DFT results

AlNiZr (#189) by r²SCAN+rVV10 -> r2SCAN+rVV10 work of adhesion Wad with Al(111) 3.21 J/m2
Al2OY4 (#139) by r²SCAN+rVV10 -> r2SCAN+rVV10 work of adhesion Wad with Al(111) 1.96 J/m2, interfacial energy γ with the aluminum (111) surface calculated using r2SCAN+rVV10 0.03 J/m2, wetting ratio with the aluminum (111) surface calculated using r2SCAN with the rVV10 van der Waals correction 0.895